crystal	symmetry	functional	result
LaAuGa2	Cmcm, #63	r²SCAN	reflectance (450 nm) 48 %; reflectance (550 nm) 54 %; reflectance (633 nm) 52 %; reflectance (650 nm) 52 %
Sr2CoPdN	P4/mmm	r²SCAN	plasma frequency 1.24 eV; rms Fermi velocity 2.65 ×10⁵ m/s; resistivity times mean free path 96.7 ×10⁻¹⁶ Ω m²; lowest plasma frequency 0.95 eV; highest plasma frequency 1.68 eV; resistivity times mean free path along best axis 52.7 ×10⁻¹⁶ Ω m²
ErSi2	I41/amd	r²SCAN	volume 18.7 Å³/atom
C22H42	P-1, #2	HSE	calculated least direct gap 5.87 eV; calculated band gap with spin-orbit coupling 5.75 eV